First-principles data

In experiments on Pb(OH)Cl (laurionite, Pnma), the formation enthalpy is -110.1 kcal/mol. lead chloride hydroxide (Pb(OH)Cl) in C2/m was studied in rev-vdW-DF2, where its ΔE_f equals -1.24 eV per atom.
cementite-type Pd₃P was studied in r2SCAN meta-GGA, where its ΔE_f equals -0.51 eV per atom.
Within r²SCAN+rVV10, Sr2Sc2Sn2O in I4/mmm is found to have a ΔE_f of -1.57 eV per atom.
Within r2SCAN meta-GGA, GaCo₄Y₄ in C2/m is found to have a ΔE_f of -0.22 eV per atom.
Sc₆BiTe₅ in C2/m was studied in r²SCAN+rVV10, where its ΔE_f equals -1.21 eV per atom.
Bi₂BaO₆ in P3̄1m was studied in r2SCAN meta-GGA, where its ΔE_f equals -1.50 eV per atom.
Within HSE06 hybrid DFT, Au₂BaO₄ in I4₁/a is found to have a ΔE_f of -1.01 eV per atom.
Within r²SCAN+rVV10, HgRbCl₃ in Pnma is found to have a ΔE_f of -1.41 eV per atom.